At the binary-encounter-Bethe (BEB) theory on Hartree-Fock orbitals with an ωB97M-V threshold level, gaseous In(vinyl) (name: vinylindium) (remark: not checked against measurements) shows an electron-impact total ionization cross section (TICS) at 8 eV of 0.0792 Å², an electron-impact total ionization cross section (TICS) at 10 eV of 0.714 Å², an electron-impact total ionization cross section (TICS) at 12 eV of 1.58 Å², an electron-impact total ionization cross section (TICS) at 15 eV of 2.95 Å², an electron-impact total ionization cross section (TICS) at 20 eV of 4.93 Å² and an electron-impact total ionization cross section (TICS) at 30 eV of 7.42 Å².